Computed values

When sodium sulfite in P-3 is calculated with r2SCAN, the field gradient Vzz (S) is -20.1 ×10²¹ V/m², the field gradient's asymmetry (S) is 0.00, the quadrupole coupling size (S) is 33.6 MHz, the highest NQR line (S) is 16.8 MHz, the field gradient Vzz (O) is 12.2 ×10²¹ V/m² and the field gradient's asymmetry (O) is 0.03.